DFT results

formula & symmetry & theory & result \\
\hline
MgZn$_{2}$CoF$_{8}$ & P$\bar{1}$, #2 & r2SCAN meta-GGA & mean distance from Zn to its 6 nearest neighbours 2.035 Å \\
ZnCdW$_{2}$Se$_{8}$ & P2, #3 & r2SCAN meta-GGA & mean distance from Zn to its 6 nearest neighbours 2.621 Å; mean distance from Cd to its 6 nearest neighbours 2.759 Å \\
ZnPb$_{2}$SnSe$_{2}$S$_{2}$ & P2$_{1}$/m, #11 & DFT (PBEsol) & mean distance from Zn to its 6 nearest neighbours 2.796 Å \\
MgZnAgF$_{5}$ & Cmc2$_{1}$, #36 & HSE06 hybrid DFT & mean distance from Zn to its 6 nearest neighbours 2.059 Å \\